Simulation summary

LDA predicts that CdN$_6$ (C2, #5) has an atomic volume of 13 Å^3/atom.

rev-vdW-DF2 gives Au$_3$Ge (Pm$\bar{3}$m, #221) a density of states within about 0.2 eV of the Fermi energy of 0.299 states/eV per atom.